Computed values

| formula | space group | theory | shear modulus (VRH average) [GPa] | Hill Young's modulus E_H [GPa] | Voigt-Reuss-Hill Poisson ratio ν_VRH | longitudinal wave speed c_L in a polycrystal [km/s] | polycrystalline transverse sound velocity [km/s] | Debye characteristic temperature from elastic data [K] |
|---|---|---|---|---|---|---|---|---|
| NbLu3O7 | Cmmm | MACE-MPA-0+D3(BJ) (machine-learned potential) | 92.20 | 234.9 | 0.274 | 5.877 | 3.279 | 464.1 |